Computed values

crystal & case & functional & remark & result \\
\hline
reaction Ni(EtCp)2* + H* → Ni(EtCp)* + EtCpH* on Ni/Si-terminated NiSi(111) & EtCpH: 1-ethylcyclopentadiene & r2SCAN+rVV10//rev-vdW-DF2 & this method puts whole depositions too far uphill & reaction energy E_rxn, non-interacting separate adsorbates -2.52 eV \\
amorphous HfO₂ with 6.7 OH/nm² & reaction O-H* + Ru(EtCp)2 → O-Ru(EtCp)* + EtCpH (Ru(EtCp)2 = bis(ethylcyclopentadienyl)ruthenium) at a full inhibitor layer of butylphosphonic acid (bound by BuPO3H2 + OH* → PC4H10O3* + H2O; 3.3 per nm²), less one molecule per cell,, 1.19 nm² supercell & ωB97M-V//r2SCAN+rVV10 & not checked against measurements; one patch of a glass that a learned potential made & reaction energy from the separated reactants to the adsorbed products 0.69 eV; overall reaction energy, separated reactants to separated products 1.23 eV \\
CH₃CHCH₃* dissociation to CH₃CCH₃* + H* at the (110) surface of tungsten & - & rev-vdW-DF2 & not checked against measurements & reaction energy E_rxn, non-interacting separate adsorbates -0.47 eV \\
SiH₂F* → SiHF* + H* on the Si-terminated NiSi₂(111) surface & - & r2SCAN+rVV10//rev-vdW-DF2 & not checked against measurements & reaction energy E_rxn, non-interacting separate adsorbates 0.04 eV \\
RhCl(CO)₂ + Zn → Rh(CO)₂ + ZnCl reaction with all species adsorbed on Rh(111) & - & r2SCAN+rVV10//rev-vdW-DF2 & this method puts whole depositions too far uphill; the slab's lower magnetic state isn't used & reaction energy E_rxn, non-interacting separate adsorbates -0.08 eV \\
clean Mo(110) & reaction HfCl4 → HfCl3* + Cl* at a full inhibitor layer of (dimethylamino)trimethylsilane (bound by SiMe3(NMe2) → SiC5H14N* + ½ H2; 2.0 per nm²), 1.54 nm² supercell & rev-vdW-DF2//r2SCAN+rVV10 & not checked against measurements; other bonds change too; the inhibitors move aside, over an unknown barrier & reaction energy from the separated reactants to the adsorbed products -1.56 eV \\
the reaction CF* → C* + F* on Ir(211) & - & rev-vdW-DF2 & not checked against measurements & reaction energy E_rxn, non-interacting separate adsorbates -0.16 eV \\
CH₂NH* → CH₂N* + H* on Al/Ni-terminated NiAl(110) & - & RPBE//rev-vdW-DF2 & not checked against measurements & reaction energy E_rxn, non-interacting separate adsorbates -0.25 eV \\
elementary step *Al(N(CH₃)₂)(Me-amd) → *Al(N(CH₃)₂) + *Me-amd on the Al/Sc termination of Al₃Sc(111) & Me-amd: N,N'-dimethylacetamidinate & optB88-vdW//rev-vdW-DF2 & this method puts whole depositions too far uphill & reaction energy E_rxn, non-interacting separate adsorbates 0.51 eV \\
Si₀.₅Ge₀.₅(100)-2×1 surface with one chlorine atom bonded to each end of every dimer & reaction Cl* + Si2H6 → SiH3* + SiH3Cl, 1.22 nm² supercell & rev-vdW-DF2//r2SCAN+rVV10 & not checked against measurements; one random arrangement of the alloy & reaction energy from the separated reactants to the adsorbed products -0.58 eV; overall reaction energy, separated reactants to separated products -0.64 eV; by-product desorption energy -0.06 eV \\
HCO* → CO* + H* on N/Ti-terminated TiN(100) & - & r2SCAN+rVV10//rev-vdW-DF2 & not checked against measurements & reaction energy E_rxn, non-interacting separate adsorbates 0.26 eV \\
bare GaN(101̄0) & reaction Zn(C2H5)2(g) → ZnC2H5* + C2H5* (dissociative adsorption; ZnC2H5 goes to the N atom and C2H5 to the Ga atom) at two bonded surface atoms (bare Ga and bare N), 1.32 nm² surface cell & ωB97M-V//r2SCAN+rVV10 & not checked against measurements & reaction energy relative to the separated reactants -2.79 eV \\
Si(100)-(2×1), with one F on each dimer atom & etch step (*Si)CF3 + HF(g) → *SiF + CHF3(g) (HF breaking the last C-Si back bond; once the site has reacted with 2 F2; C in place of the reacting Si atom), 1.18 nm² cell & HSE06-D3(BJ)//r2SCAN+rVV10 with a ωB97M-V cluster correction & not checked against measurements; may include the relief of strain in an etched pit & overall reaction energy (isolated reactants to isolated products) -1.54 eV; ΔE (separated reactants → adsorbed products) -1.77 eV; desorption energy of the gas-phase product 0.23 eV \\
SiHF₂* → SiF₂* + H* on the Si-terminated TaSi₂(101̄2) surface & - & RPBE//rev-vdW-DF2 & not checked against measurements & reaction energy E_rxn, non-interacting separate adsorbates -0.10 eV \\
the reaction CH2NH* → CH2* + NH* on Al-terminated γ-TiAl(110) & - & optB88-vdW//rev-vdW-DF2 & not checked against measurements & reaction energy E_rxn, non-interacting separate adsorbates -1.40 eV \\
non-crystalline TiO₂ & reaction Ti-O + HF → Ti-F + H-O of one molecule with one Ti-O bond, scissile bond of 1.79 Å chosen to give a low-energy product, attacked Ti center 5-fold coordinated by O, departing O 2-fold by Ti with a bond angle of 138° & rev-vdW-DF2 on r2SCAN+rVV10 geometries & the same calculation in r2SCAN+rVV10 missed its lab check on reaction energies; a learned potential made the glass; other bonds change too; the search is unsure in glasses with a metal; the attacked bond doesn't fully break & energy of the product minus that of the free molecule plus the empty glass -1.10 eV \\